La₇In (space group Fm3̄m, no. 225), neutral point defect In_La (next to 2 In and 10 La), La-rich environment, 32 atoms per supercell
functional: MACE-MPA-0 (machine-learned potential)
formation energy E_f: 0.28 eV

Hf₃Ni₂Si₄ (space group C2/m, no. 12)
functional: TM
near-Fermi-level density of states (DOS, window half-width ≈ 0.4 eV): 0.364 states/eV per atom

ScInSnF6 (space group P3)
functional: rVV10
elastic stiffness constant C13: 10.58 GPa
elastic stiffness constant C33: 15.69 GPa
elastic stiffness constant C44: 12.99 GPa
isotropic Poisson ratio (VRH): 0.277

VTi₃C₃N (space group R3m, no. 160), neutral point defect Va_C (site 1 of 3), relative to the pure elements, supercell of 32 atoms
functional: r2SCAN
formation energy E_f: 1.33 eV

HfSTe (space group P3̄m1, no. 164), point defect Bi_Te, site fraction 1/8
functional: r²SCAN-L
remark: doubtful: it includes the strain energy of another functional's geometry
energy of substitution: 1.65 eV

FeNi3Ga12 (space group Amm2)
functional: PBEsol
calculated density: 7.207 g/cm^3
mean nearest-neighbour (NN) spacing: 2.358 angstrom
lattice constant a: 6.496 angstrom
unit-cell parameter b: 8.613 angstrom
unit-cell parameter c: 8.801 angstrom
average distance from Ni to its 9 nearest neighbors: 2.460 angstrom

Pd3AuBi6Sb2 (space group R-3), (0001) surface, 11.9 Å film
functional: PBEsol
surface energy γ: 0.82 J m⁻²

CsMnVCl₆ (space group P312, no. 149), neutral point defect Cuᵢ, 27-atom host supercell
functional: optPBE-vdW
near-Fermi-level density of states (DOS, window half-width ≈ 0.4 eV): 0.459 states/eV per atom
spin polarization ratio near the Fermi energy: 92.15 %
total spin moment ms of the cell: 22 Bohr magnetons
max. atomic spin moment ms: 4.427 Bohr magnetons

BaMnS2O8 (space group P321), neutral Mn interstitial, 36-atom cell
functional: HISS
calculated largest Eg near the Fermi energy: 3.970 eV
calculated ε(lowest unoccupied) − ε(highest occupied): 0.566 eV
total spin moment ms of the cell: 18 Bohr magnetons
max. atomic spin moment ms: 4.303 Bohr magnetons

W₃Ru (space group Pm3̄n, no. 223), point defect Zr_W, site fraction 1/24
functional: HSE06
energy of substitution: -0.23 eV

ErSeI (space group Pmmn)
functional: r²SCAN+D3(BJ)
remark: not the ground state
max. atomic spin moment ms: 2.946 Bohr magnetons

Pt₄CuSn (space group C2/m, no. 12), (100)-oriented surface, 4.4 Å thick film
functional: HSE06
calculated band gap: 0.00 eV

Pd₄Cu₃In₂ (space group C2/m, no. 12)
functional: r2SCAN
formation energy per atom: -0.34 eV per atom

KAuO₂ (space group Cmcm, no. 63), neutral point defect v_K, relative to the pure elements, supercell of 48 atoms
functional: SevenNet-l3i5 (machine-learned potential)
formation energy E_f: 3.19 eV

NbV₄Mn₅ (space group P4/mmm, no. 123)
functional: r²SCAN+rVV10
remark: doubtful: it includes the strain energy of another functional's geometry
formation energy per atom: -0.13 eV per atom

GeSi₂O₆ (space group C2/c, no. 15), (010)-oriented surface, 11.1 Å thick film
functional: r2SCAN
calculated band gap: 3.50 eV